amorphous SiO<sub>2</sub> surface carrying 4.1 × 10¹⁴ OH/cm², band of the symmetric C-H stretch of CH2 bonded to C and N (mixed with the symmetric C-H stretch of CH3 bonded to N; 2 modes per cell) at the reacting site before the step O-H* + O-Hf(NEtMe)3* → (O)2Hf(NEtMe)2* + HNEtMe (earlier: Hf(NEtMe)4 binds at O-H and loses NEtMe as HNEtMe), 1.5 nm² cell by rev-vdW-DF2 (remark: one small patch, and a learned potential made the glass) → mean length of the stretching bonds 1.112 Å